DFT results

compound	space group	theory	remark	E_f [eV per atom]
CuGa2Zr6	P-62m, no. 189	MS1	doubtful: it includes the strain energy of another functional's geometry	-0.37